crystal & case & theory & remark & Si 2p3/2 core-level shift (CLS) from the line of Si with bonds to 3 Cl and to Si in gas-phase Si$_2$Cl$_6$ [eV] \\
\hline
dehydrated amorphous SiO$_2$ with strained, exposed Si sites and 1.4 free OH/nm² & Si atom (in Cl5Si2; bonded to 2 Cl and Si, and to O of the surface) of reacted Si2Cl6 (split into Cl5Si2 (on O) and Cl (on Si)), θ = 0.69 nm⁻² & HSE06 ΔSCF on r2SCAN+rVV10 geometries & not checked against measurements; one small patch, and a learned potential made the glass; the surface is metastable, as it has a lower form; other products may be lower & -0.63 \\